Calculations on Mg₃SeO₂ (space group Cmc2₁) with BLYP (remark: doubtful: the cell and its end members may not have kept one structure) yield an excess enthalpy over a mechanical mixture of P63mc MgSe and P63mc MgO of 59.82 meV atom⁻¹.